{"formula": "Ni3Pt", "sg": "#12", "case": "spins ferromagnetic", "xc": "PW91", "magnetic moment [Bohr magnetons per atom]": 0.6, "experimental value": "Ni0.75Pt0.25 (alloy): saturation moment per atom 0.44 μB"}
{"formula": "N2TaV", "sg": "#187", "xc": "PET-OMat-S (machine-learned potential)", "wavenumber of the lowest-lying optical phonon at the Brillouin zone centre (negative if imaginary) [cm^-1]": 213.9}
{"formula": "BaSrZrTiO6", "sg": "Pmmm", "case": "at 4 GPa", "xc": "rigid-ion Morse (force field)", "mean atomic volume [A^3/atom]": 13}
{"formula": "GaIn3PSb3", "sg": "#25", "case": "+2.25% biaxial strain in the (001) plane, other dimensions held", "xc": "PBEsol", "wavenumber of the lowest-lying optical phonon at the Brillouin zone centre (negative if imaginary) [cm^-1]": 37.99}
{"formula": "HfMgN2", "sg": "#122", "xc": "PBEsol", "wavenumber of the lowest-lying optical phonon at the Brillouin zone centre (negative if imaginary) [cm^-1]": 157.4, "ε_∞ (isotropic average)": 5.770, "mean long-wavelength refractive index": 2.402, "refractive index difference n_e − n_o": 0.101}
{"formula": "Cd3Bi2", "sg": "Pn-3m", "xc": "PW91", "remark": "doubtful", "density of states N(E) averaged over approximately E_F ± 0.2 eV [states/eV per atom]": 0.400}
{"formula": "zinc-blende Si0.5Ge0.5", "case": "-1.2% biaxial strain in the (110) plane", "xc": "PET-OMAD-S (machine-learned potential)", "wavenumber of the lowest-lying optical phonon at the Brillouin zone centre (negative if imaginary) [cm^-1]": 407.7}
{"formula": "VOCl3", "sg": "P42/mnm", "case": "at 1.5 GPa", "xc": "r2SCAN+rVV10", "remark": "doubtful", "hole conductivity effective mass (directional harmonic mean) [m_0]": 1.207}